Computed values

Crystal; System; Method; Remark; Result
otherwise H-saturated Si(110) surface; band of the bend of SiH bonded to three Si (2 modes per cell) at the reacting site after the step NH3(g) → NH2* + H* (at two bonded surface atoms (bare Si and bare Si)), cell area 1.3 nm²; r2SCAN+rVV10; "not checked against measurements; the product may have lower forms"; IR intensity per cell from the dynamic dipole normal to the surface 1.6 km/mol
low-cristobalite SiO2(101) (single-silanol coverage: 4.9 nm⁻²); "band of the bend of OH bonded to B and Hf (the higher in wavenumber of 2 such; one mode per cell) at the reacting site after the step B-O-H* + HfCl4 → B-O-HfCl3* + HCl (earlier: BCl3 binds at O-H and loses Cl as HCl, then H2O replaces the grafted group's Cl with OH, releasing HCl (twice)), cell area 1.6 nm²"; r2SCAN+rVV10; "not checked against measurements; the product may have lower forms"; IR intensity per cell from the dynamic dipole normal to the surface 21 km/mol
β-Ga2O3(010) with no adsorbed species; band of the symmetric C-H stretch of CH3 bonded to N (2 modes per cell) at the reacting site after the step SiMe3(NMe2) → SiMe3* + NMe2*, cell area 1.4 nm²; r2SCAN+rVV10; "not checked against measurements; the product may have lower forms"; IR intensity per cell from the dynamic dipole normal to the surface 50 km/mol
a-InGaZnO4 surface at a coverage of 6.9 OH/nm²; "band of the symmetric Si-Cl stretch of Cl bonded to Si (mixed with the Si-Si stretch of Si bonded to three Cl and Si; the highest in wavenumber of 3 such; one mode per cell) at the reacting site before the step O-Si(SiCl3)Cl2* + H2O → O-Si(SiCl3)Cl(OH)* + HCl (earlier: Si2Cl6 binds at O-H and loses Cl as HCl; SiCl3 = trichlorosilyl), cell area 1.2 nm²"; PBEsol; "not checked against measurements; one small patch, and a learned potential made the glass; rough, from few k-points"; infrared band strength per cell, summed over the two in-plane axes 66 km/mol
β-Si3N4(0001) (NH2: 6.0 nm⁻², NH: 6.0 nm⁻²); "band of the N-H stretch of weakly hydrogen-bonded NH2 bonded to Hf and Si (the higher in wavenumber of 2 such; one mode per cell) at the reacting site after the step N-H* + HfBr4 → N-HfBr3* + HBr, cell area 1.5 nm²"; PBEsol; "not checked against measurements; the product may have lower forms; rough, from few k-points"; infrared band strength per cell, summed over the two in-plane axes 220 km/mol
hydroxylated m-HfO2(-111) with 2.3 terminal and 2.3 bridging OH groups per nm²; "band of the wag of H bonded to Hf and Si (mixed with the bend of OH bonded to two Hf; the lower in wavenumber of 2 such; one mode per cell) at the reacting site after the step O-H* + SiH3(NSi2H6) → O-SiH3* + disilazane, cell area 1.3 nm²"; rev-vdW-DF2; "not checked against measurements; the product may have lower forms"; IR intensity per cell from the dynamic dipole normal to the surface 0.7 km/mol
bare AlN(10-10); "band of the antisymmetric deformation of CH3 bonded to N (mixed with the umbrella of CH3 bonded to N; 17 modes per cell) at the reacting site after the step Hf(NMe2)4 → Hf(NMe2)3* + NMe2*, cell area 0.9 nm²"; PBEsol; "not checked against measurements; the product may have lower forms"; IR intensity per cell from the dynamic dipole normal to the surface 26 km/mol
hydroxyl-terminated hexagonal La2O3(0001) with a surface OH density of 10.0 nm⁻²; "band of the bend of OH bonded to two La (mixed with the bend of OH bonded to three La; one mode per cell) at the reacting site after the step O-H* + MoO2Cl2 → O-MoO2Cl* + HCl, cell area 1.2 nm²"; rev-vdW-DF2; "not checked against measurements; one of several forms of this termination; the product may have lower forms; less sure, as it couples to atoms that were held"; IR intensity per cell from the dynamic dipole normal to the surface 1.5 km/mol
clean (0001) surface of ruthenium; "band of the bend of CH bonded to two C and Ru (mixed with the C-C stretch of CH3 bonded to C; the 2nd highest in wavenumber of 4 such; 2 modes per cell) at the reacting site after the step Cu(acac)2 → Cu(acac)* + acac*, cell area 1.0 nm²"; r2SCAN+rVV10; "not checked against measurements; the product may have lower forms"; IR intensity per cell from the dynamic dipole normal to the surface 1.1 km/mol
clean (110) surface of molybdenum; band of the antisymmetric C-H stretch of CH3 bonded to Mo and Si (2 modes per cell) at the reacting site before the step Cl* + SiMe3* → SiMe3Cl (earlier: SiMe3Cl dissociates at its bond to Cl), cell area 1.1 nm²; rev-vdW-DF2; not checked against measurements; IR intensity per cell from the dynamic dipole normal to the surface 0.0 km/mol
hydroxylated α-Al2O3(0001) slab bearing 15.3 bridging OH per square nanometer of surface; "band of the bend of CH bonded to two C and Ru (mixed with the C-C stretch of CH bonded to two C and Ru; the highest in wavenumber of 5 such; 2 modes per cell) at the reacting site after the step O-H* + RuCp2 → O-Ru(C5H5)* + CpH, cell area 1.4 nm²"; PBEsol; "not checked against measurements; the product may have lower forms; rough, from few k-points"; infrared band strength per cell, summed over the two in-plane axes 0.3 km/mol
hydroxylated bixbyite Y2O3(111), with 3.1 bridging OH per nm²; "band of the bend of OH bonded to three Y (the higher in wavenumber of 2 such; one mode per cell) at the reacting site before the step O-H* + SiMe3(NMe2) → O-SiMe3* + HNMe2, 1.9 nm² cell"; PBEsol; "not checked against measurements; rough, from few k-points"; infrared band strength per cell, summed over the two in-plane axes 110 km/mol
p(2×2) asymmetric-dimer phase of bare Ge(100); "band of the rock of CH3 bonded to Si (the highest in wavenumber of 3 such; 3 modes per cell) at the reacting site after the step SiMe3(NMe2) → SiMe3* + NMe2*, cell area 1.3 nm²"; PBEsol; "not checked against measurements; the product may have lower forms"; IR intensity per cell from the dynamic dipole normal to the surface 60 km/mol
Si0.5Ge0.5(100)-(2×1):H (one H bonded to each dimer atom); "band of the skeletal bend at N bonded to two C and Hf (mixed with the skeletal bend at Hf bonded to three N and Si; 3 modes per cell) at the reacting site after the step Si-H* + Hf(NEtMe)4 → Si-Hf(NEtMe)3* + HNEtMe, cell area 1.2 nm²"; r2SCAN+rVV10; "not checked against measurements; one random arrangement of the alloy; the product may have lower forms"; IR intensity per cell from the dynamic dipole normal to the surface 13 km/mol
bare Ir(111); band of the umbrella of CH3 bonded to Al (one mode per cell) at the reacting site before the step Cl* + AlMe2* → AlMe2Cl (earlier: AlMe2Cl monomer dissociates at its bond to Cl), 1.0 nm² cell; rev-vdW-DF2; not checked against measurements; IR intensity per cell from the dynamic dipole normal to the surface 3.0 km/mol
ZrO2(-111) (monoclinic, hydroxylated, 4.5 bridging OH/nm²); band of the O-H stretch of OH bonded to Hf and two Zr (one mode per cell) at the reacting site after the step O-HfCl3* + H2O → O-HfCl2(OH)* + HCl (earlier: HfCl4 binds at O-H and loses Cl as HCl), cell area 1.3 nm²; PBEsol; "not checked against measurements; the product may have lower forms"; IR intensity per cell from the dynamic dipole normal to the surface 11 km/mol